compound & system & method & d(Rh–C) for the bond broken by the reaction [Å] & Rh-C Mayer bond order (bond broken by the reaction) & d(Si–Cl) for the bond broken by the reaction [Å] & Si-Cl Mayer bond order (bond broken by the reaction) & Rh-Cl bond distance (bond that forms during the reaction) [Å] & Mayer bond order of the Rh–Cl bond formed in the reaction \\
\hline
the product complex of the gas-phase ligand exchange Rh(CH2CHCH2)(CO)2 + SiH2Cl2 → RhCl(CO)2 + SiH2ClCH2CHCH2 & singlet & ωB97X-D3(BJ) & 2.27 & 0.85 & 3.87 & 0.00 & 2.33 & 0.75 \\